Computed values

PET-OMat-S (machine-learned potential) gives orthorhombic AlGa₃NP₃ (Pmm2) a softest optical mode frequency at q = 0 (negative if unstable) of 84.66 1/cm.
MACE-MPA-0 (machine-learned potential) gives orthorhombic AsPS₄Y₈ (Amm2) a softest optical mode frequency at q = 0 (negative if unstable) of -68.77 1/cm.
PET-OMat-S (machine-learned potential) gives cubic Cu₄NbRu (F4̄3m) a softest optical mode frequency at q = 0 (negative if unstable) of 106.9 1/cm.
DFT (PBEsol) gives rhombohedral La₂MgO₆Si (R3̄) a softest optical mode frequency at q = 0 (negative if unstable) of 38.28 1/cm, an average electronic part of the relative permittivity of 4.704, a zero-frequency electronic refractive index (directional average) of 2.169 and a Δn (ne − no) of -0.022.